Compound & Space group & Case & Functional & net magnetic moment μ [μB per atom] \\
\hline
NiPtFeMn & Pmm2, no. 25 & -0.5% (001) biaxial strain & DFT (PBEsol) & 0.00 \\
Al$_{4}$RhNi$_{2}$Co & Fmm2, no. 42 & - & DFT (PBEsol) & 0.06 \\
InMo$_{4}$Se$_{8}$ & F-43m, no. 216 & - & DFT (PBEsol) & 0.07 \\
Pt$_{4}$GdP$_{6}$ & C2/c, no. 15 & - & PBE+U & 0.67 \\
CrYKO$_{4}$ & Pbcm, no. 57 & - & PBE+U & 0.00 \\
AgCo & R-3m, no. 166 & under 12 GPa & LAK & 0.90 \\
Mo$_{7}$Fe & Im-3m, no. 229 & - & DFT (PBEsol) & 0.24 \\
ReMo$_{2}$WS$_{8}$ & P3m1, no. 156 & -0.5% (0001) biaxial strain & PBE+D3(BJ) & 0.00 \\